Calculated properties

Formula & Space group & Functional & Highest spin moment in any atom-centred sphere [μ_B] \\
\hline
C$_{2}$CrY$_{2}$ & C2/m, monoclinic & r²SCAN & 1.03 \\
GdTe$_{3}$ & Cmcm, orthorhombic & r2SCAN+rVV10 & 7.07 \\